With at 1550 nm, r²SCAN carried to HSE06's gap by Miller's rule, we obtain for CsSrBiCl6 [P312] a d for like polarisations at 1550 nm in the best direction of 0.19 pm/V, a powder's d at 1550 nm of 0.13 pm/V, a phase-matched d²/n³ at 1550 nm of 0.01 pm²/V² and a largest phase-matched effective d at 1550 nm of 0.16 pm/V.